Calculated properties

Within r2SCAN + SOC, holes in Pd3Ca2Ge in R-3m, no. 166 (remark: The undoped crystal's own electrons and holes change the coefficient by 10 μV/K or more up to 10²¹ per cm³ at 300 K, up to 10²¹ at 600 K and up to 10²¹ at 900 K, and the second set's often at heavier doping and lower temperature too. Those values, of which some even have their sign reversed, hang on the overlap, and on giving electrons and holes the same relaxation time) is found to have a thermopower S with 1e+18 carriers/cm³ at 600 K of -13 uV/K, a thermopower S with 1e+19 carriers/cm³ at 600 K of -13 uV/K, a thermopower S with 1e+20 carriers/cm³ at 600 K of -13 uV/K and a thermopower S with 1e+21 carriers/cm³ at 600 K of -10 uV/K.